Calculations on the band of the antisymmetric C-H stretch of CH3 bonded to Si (6 modes per cell) at the reacting site before the step O-SiMe3* + MgCp2 → O-Mg(C5H5)* + Si(C5H5)Me3 (earlier: SiMe3(NMe2) binds at O-H and loses NMe2 as HNMe2) on α-cristobalite SiO2(101) with 4.9 single silanols per nm² (1.6 nm² cell) with r2SCAN+rVV10 (remark: not checked against measurements) yield an IR band intensity per simulation cell (electric field along the surface normal) of 16 km/mol.